DFT results

compound & space group & system & method & remark & E_vac − E_VBM [eV] \\
\hline
KPrSiS4(10-4) surface & P2_1, #4 & terminated by K (out of K2Pr2Si2) over S, a half-occupied layer of K2Pr2Si2, 2 S, S, S, S, 2 S, KPr2Si2 (out of K2Pr2Si2) and 2 S, from the bulk band edges & HSE06 & 4f levels left out & 4.7 \\
MnSe & P63mc & (10-10) surface, ending in MnSe over MnSe, from the bulk band edges & r²SCAN & - & 6.2 \\
Cu2In2O5(100) surface & Pna2_1, #33 & terminated by a half-occupied layer of O over Cu, In, a half-occupied layer of O, O, 2 O, In, Cu, Cu, In, 2 O, O, 2 O, In, Cu, Cu, In, 2 O and O, from the bulk band edges & r²SCAN & - & 6.0 \\
Ag2HgSiS4(010) surface & Pmn2_1, #31 & terminated by Ag2S2 over SiS, from the bulk band edges & r²SCAN & - & 5.5 \\
As2O3(001) surface & P2_1, #4 & terminated by As over O, AsO and O, from the bulk band edges & r2SCAN+rVV10 & - & 6.1 \\
CaFe4O6(001) surface & Cmcm, #63 & terminated by CaO over O, from the bulk band edges & HSE06 & - & 3.1 \\
Ba3B6O11F2(001) surface & P2_1, #4 & terminated by BaO over BO, from the bulk band edges & HSE06 & - & 6.4 \\
BaP2O6(001) surface & P2_12_12_1, #19 & terminated by O over O and P, from the bulk band edges & HSE06 & - & 8.5 \\